{"compound": "Mo1 Nb1 S3 Se1", "space_group": "P3m1, trigonal", "method": "r²SCAN+rVV10", "E_f [eV per atom]": -1.09}
{"compound": "Ba4CaTe5", "space_group": "I4/mmm", "method": "DFT (r2SCAN)", "E_f [eV per atom]": -2.04}
{"compound": "Ta4Ge3Sn", "space_group": "Pm", "method": "PET-OMat-S (machine-learned potential)", "E_f [eV per atom]": 0.19}
{"compound": "NaCdBi", "space_group": "F-43m", "method": "SCAN+rVV10", "E_f [eV per atom]": -0.29}
{"compound": "InAl3N3As", "space_group": "Pm", "method": "DFT (PBEsol)", "E_f [eV per atom]": -0.71}
{"compound": "Cs1 Ir1 Te2", "space_group": "P63/mmc, hexagonal", "method": "optB88-vdW", "E_f [eV per atom]": -0.48}
{"compound": "Cd2 Mg2 S3 Se1", "space_group": "R3m, rhombohedral", "method": "PET-OMat-S+D3(BJ) (machine-learned potential)", "E_f [eV per atom]": -1.02}
{"compound": "Au1 Cu1 F6", "space_group": "R-3, rhombohedral", "method": "DFT (LDA)", "E_f [eV per atom]": -1.27}
{"compound": "AgAuHgSiSeTe3", "space_group": "P1", "method": "DFT (PBEsol)", "E_f [eV per atom]": -0.07}
{"compound": "Be2 Li3 Na1 S4", "space_group": "Cm, monoclinic", "method": "optB88-vdW", "remark": "doubtful: it includes the strain energy of another functional's geometry", "E_f [eV per atom]": -1.34}
{"compound": "CdZn3Se3Te", "space_group": "Pmm2", "method": "PET-OMAD-S (machine-learned potential)", "E_f [eV per atom]": -0.56}
{"compound": "Al1 As2 B3 P2", "space_group": "P3m1, trigonal", "method": "DFT (PBEsol)", "E_f [eV per atom]": -0.08}
{"compound": "Al7 Ge1 Sr2", "space_group": "P-4m2, tetragonal", "method": "DFT (LDA)", "E_f [eV per atom]": -0.25}
{"compound": "As2 C2 Ta1 Ti3", "space_group": "P3m1, trigonal", "method": "hybrid DFT (HSE06)", "remark": "doubtful: it includes the strain energy of another functional's geometry", "E_f [eV per atom]": -0.99}
{"compound": "Al1 Ge2 Ni1 Sr1", "space_group": "I4mm, tetragonal", "method": "hybrid DFT (HSE06)", "E_f [eV per atom]": -0.43}
{"compound": "In1 O2 Rb1", "space_group": "R-3m, rhombohedral", "method": "RPA@r²SCAN", "E_f [eV per atom]": -1.79}
{"compound": "Ni1 Pt1 Si1", "space_group": "P42/mmc, tetragonal", "method": "GAM", "E_f [eV per atom]": -0.58}
{"compound": "N2 Si1 Ti3", "space_group": "P63/mmc, hexagonal", "method": "PET-MAD-S 1.6 (machine-learned potential)", "E_f [eV per atom]": -1.56}
{"compound": "Al1 Ba1 Ga1 Se6 Si1", "space_group": "P1, triclinic", "method": "SOGGA11", "remark": "doubtful: it includes the strain energy of another functional's geometry", "E_f [eV per atom]": -0.83}
{"compound": "In2B3P5", "space_group": "Imm2", "method": "hybrid DFT (HSE06)", "remark": "doubtful: it includes the strain energy of another functional's geometry", "E_f [eV per atom]": -0.11}
{"compound": "Hf1 Mo3 V2", "space_group": "Cmmm, orthorhombic", "method": "PET-MAD-S 1.6 (machine-learned potential)", "E_f [eV per atom]": -0.04}
{"compound": "AgCr4NiS8", "space_group": "F-43m", "method": "PET-OMat-S (machine-learned potential)", "E_f [eV per atom]": -0.58}
{"compound": "Ag2 Cd1 Ge1 S3 Se1", "space_group": "Cm, monoclinic", "method": "PET-OMat-S+D3(BJ) (machine-learned potential)", "E_f [eV per atom]": -0.35}
{"compound": "Be1 Se1 Te1 Zn1", "space_group": "Pmc21, orthorhombic", "method": "DFT (r2SCAN)", "E_f [eV per atom]": -0.64}
{"compound": "Mg2SiS4", "space_group": "Fd-3m", "method": "DFT (r2SCAN)", "E_f [eV per atom]": -1.21}
{"compound": "GaAl2BN4", "space_group": "I-42m", "method": "PET-MAD-S 1.6 (machine-learned potential)", "E_f [eV per atom]": -1.16}
{"compound": "K1 La1 S1 Se1", "space_group": "R3m, rhombohedral", "method": "RPA@r²SCAN", "E_f [eV per atom]": -2.10}
{"compound": "Cs3InCl6", "space_group": "R-3", "method": "MS2", "remark": "doubtful: it includes the strain energy of another functional's geometry", "E_f [eV per atom]": -1.84}
{"compound": "Cu1 Mg5", "space_group": "P-62m, hexagonal", "method": "DFT (PBEsol)", "E_f [eV per atom]": 0.03}
{"compound": "BiSbOSe2", "space_group": "Cmc21", "method": "vdW-DF2", "remark": "doubtful: it relaxed to a cell whose proportions differ from the given one's by over 8%", "E_f [eV per atom]": -0.61}
{"compound": "Li2HgGeS2Se2", "space_group": "C2", "method": "PET-OMat-S+D3(BJ) (machine-learned potential)", "E_f [eV per atom]": -0.75}
{"compound": "Ta2RhAl3", "space_group": "P63/mmc", "method": "r²SCAN+rVV10", "E_f [eV per atom]": -0.62}